Calculated properties

| Compound | Symmetry | Case | Method | Remark | Result |
|---|---|---|---|---|---|
| gas-phase protolysis MoH2(EtCp)2 + N2H4 → MoH(NH2NH)(EtCp)2 + H2 | - | - | r²SCAN-D4//ωB97X-D3(BJ) | the same calculation in ωB97M-V missed its lab check on activation energies | ΔH‡(298 K) relative to separated reactants on the singlet surface 222.7 kJ/mol |
| amorphous In-Zn mixed oxide with a molar In-to-Zn ratio of 1:2 | - | O atom (bonded to 2 In and 2 Zn; 3.08 Å from the defect) at interstitial H (charge +1; as a hydroxyl; nearest metals Zn at 2.3 Å, Zn at 2.5 Å, Zn at 2.5 Å, In at 2.6 Å and Zn at 2.7 Å) | HSE06 on r²SCAN geometries | such values missed their lab check; a learned potential made the glass; the sign means little, as η is near 1 | ¹⁷O quadrupolar coupling constant C_Q 1.96 MHz |
| single adatom of Ti at a step of type A (square microfacet) on Ag(111) | - | - | transition-state theory on r²SCAN+rVV10 | this method missed its lab check on barriers; the adatom is metastable, as it's lower once it enters or rearranges the surface | jump rate per path over the step edge to the lower terrace at 25 °C 65 s⁻¹; jump rate per path over the step edge to the lower terrace at 100 °C 8300 s⁻¹; jump rate per path over the step edge to the lower terrace at 250 °C 2.1e+06 s⁻¹; jump rate per path over the step edge to the lower terrace at 400 °C 4.5e+07 s⁻¹ |
| InP | F-43m | recoiling P atom, bonded to 4 In, 144-atom cell at 0 K, kicked along [-0.2 -1 -0.57], 29° from pointing at a bonded neighbour, on a line that passes 1.2 Å from the In atom 2.2 Å ahead | r²SCAN molecular dynamics | - | peak displacement of the struck atom (6.91 eV recoil) 1.80 Å; peak displacement of the struck atom (8.29 eV recoil) 1.95 Å; peak displacement of the struck atom (9.95 eV recoil) 2.52 Å; peak displacement of the struck atom (11.9 eV recoil) 2.96 Å; peak displacement of the struck atom (13.1 eV recoil) 3.37 Å; peak displacement of the struck atom (14.3 eV recoil) 4.20 Å |
| amorphous Ga-Zn mixed oxide with a molar Ga-to-Zn ratio of 2:1 | - | Ga atom (neighbours O at 1.81, 1.83 and 1.96 Å; H at 1.68 Å; nearest metal Ga at 2.85 Å; 1.68 Å from the defect) at an O vacancy holding two H (charge +2; as one H on metal and a hydroxyl; the missing O was bonded to 2 Ga and 1 Zn; nearest metals Ga at 1.8 Å, Ga at 1.9 Å, Zn at 3.2 Å, Ga at 3.4 Å and Ga at 3.5 Å) | HSE06 ΔSCF on r²SCAN geometries | not checked against measurements; a learned potential made the glass; without the cell's charged background, about 0.2 eV higher per unit of positive charge | ΔEB(Ga 2p) with respect to the pristine-film Ga average 0.55 eV |
| amorphous SiO2 with 4.1 OH per nm² | - | reaction O-H* + Zr(NMe2)4 → O-Zr(NMe2)3* + HNMe2 (first ligand exchange), 1.45 nm² cell | HSE06-D3(BJ)//r²SCAN+rVV10 with a ωB97M-V cluster correction | not checked against measurements; one patch of a glass that a learned potential made; other bonds change too | energy of reaction ΔEr (reactants and products both separated) -1.80 eV; ΔE_rxn from separated reactants to products still adsorbed on the surface -2.71 eV; desorption energy of the gas-phase product 0.91 eV |
| Ir(111)-(2×2) with 0.25 ML of O in fcc sites | - | C atom (in C3CoNO4; bonded to O, and to O and Ir of the surface) of reacted Co(CO)3(NO) (split into C2CoNO3 (on Ir) and CO (on Ir and O)), 0.98 nm⁻² coverage | PBEsol ΔSCF on r²SCAN+rVV10 geometries | its lab check passed, but had no case like this; other products may be lower | C 1s binding energy (referenced to the Fermi level, calibrated to one measured line) 286.61 eV |
| OH-terminated m-ZrO2(-111) (4.5 bridging OH nm⁻²) | - | O atom (bonded to H and O; donating an H bond to O) of intact adsorbed H2O2, 0.75 nm⁻² coverage | r²SCAN on r²SCAN+rVV10 geometries | at best metastable, as a reacted form is lower; a bond of the surface opens; less sure, as electrons probably drifted into a level that the hole pulls down | atoms-in-molecules (AIM) charge on O with the core vacancy present and its charge counted -0.40 e; gain in QTAIM electron population of the adsorbate due to the core hole (exaggerates the charge transfer) 0.34 |
| bare W(110) slab | - | surface W atom (bonded to 10 W, and to 2 C and W of the adsorbate; 0.1 Å above the adsorbate-free surface's top heavy atom) beside intact adsorbed W(CO)6, 0.88 nm⁻² coverage | r²SCAN on r²SCAN+rVV10 geometries | partly dissociated, with a bond stretched by over 18%; at best metastable, as a reacted form is lower | Bader atomic charge q(W) in the electronic ground state 0.51 e; atoms-in-molecules (AIM) charge on W with the core vacancy present and its charge counted -0.07 e |
| In-Ga-Zn oxide (amorphous, 4:1:1 metal atomic ratio) | - | O atom (bonded to 3 In and 1 Ga; 3.18 Å from the defect) at interstitial H (charge -1; as a hydroxyl; nearest metals In at 2.6 Å, In at 2.7 Å, In at 2.8 Å, Zn at 3.2 Å and In at 3.2 Å) | DFT-r2SCAN | not checked against measurements; a learned potential made the glass; it may ionize in a larger cell; metals trap two of the electrons, and in HSE06 such forms are almost never as stable as charge +1; without the cell's charged background, about 0.2 eV higher per unit of positive charge; with the core hole its sign may differ | initial-state chemical shift of the O 1s binding energy from its mean in the defect-free film 0.39 eV; initial-state ΔBE(O 1s) vs. the same atom without the defect 0.05 eV |
| oxygen vacancy (V_O) in the vicinity of the β-Ga2O3(-201)/amorphous SiO2 interface | - | distance to interface 2 = 5.8 Å, in a-SiO2, Si coordination number 2 | DFT-HSE06 | one site in one model; a metastable level; not converged with the cell's size; this method missed its lab check; includes rebonding | offset ΔQ of the potential energy minima in the configuration coordinate diagram, +2/+1 8.6 amu^½ Å |
| C_i point defect near the interface of a-SiO2 on a-InGaZnO4 | - | 1.4 Å inward from interface 2 in amorphous InGaZnO4, bonded to 1 Ga + 2 O at q = +2 and to 2 O + 1 Zn at q = 0 | DFT-r2SCAN | one site in one model; a metastable level in HSE06; the glass itself may hold the carrier; includes a wider rearrangement of the stack; the defect moves or rebonds away from this site; not converged with the cell's size; the same calculation in HSE06 missed its lab check | +1/0 CTL referenced to the VBM of amorphous InGaZnO4 0.52 eV |
| the reaction Co(acac)3* → Co(CH3C(O)CHC(CH2)O)(acac)2* + H* on Si-terminated CoSi2(111) precovered with 16.1 Si per nm² | - | 1.49 nm² cell, acac: acetylacetonate | RPBE//rev-vdW-DF2 | - | apparent activation energy relative to the gas-phase reactant 3.36 eV |
| amorphous InGaZnO4 of low density (5.53 g/cm³) | - | O atom (bonded to 1 In, 1 Ga and 1 Zn; 3.21 Å from the defect) at interstitial H (charge +1; as a hydroxyl; nearest metals Ga at 2.3 Å, Zn at 2.3 Å, Zn at 2.7 Å, Ga at 2.8 Å and In at 3.0 Å) | HSE06 on r²SCAN geometries | such values missed their lab check; a learned potential made the glass | ¹⁷O quadrupolar coupling constant C_Q -4.09 MHz |
| C at a subsurface interstitial site of FM Ni(111) | - | 2.1 × 10¹⁴ C atoms/cm², most stable position in the 2.15–4.3 Å depth range | rev-vdW-DF2 | - | C z-coordinate relative to the top atoms of the clean slab (positive towards vacuum) -2.96 Å; nearest-neighbor C–Ni distance 1.84 Å; atoms-in-molecules (AIM) charge of carbon -0.69 e; change in the total magnetic moment of the slab -2.8 Bohr magnetons |
| gaseous SnH2(py) | - | name: dihydrido(pyridine)tin | binary-encounter-Bethe (BEB) theory on G0W0 levels//ωB97X-D3(BJ) | not checked against measurements | ⟨σ_ion v⟩ for Maxwellian electrons at kT_e = 2 eV 1.6e-15 m³/s; ⟨σ_ion v⟩ for Maxwellian electrons at kT_e = 3 eV 8.4e-15 m³/s; ⟨σ_ion v⟩ for Maxwellian electrons at kT_e = 5 eV 3.9e-14 m³/s; ⟨σ_ion v⟩ for Maxwellian electrons at kT_e = 10 eV 1.6e-13 m³/s |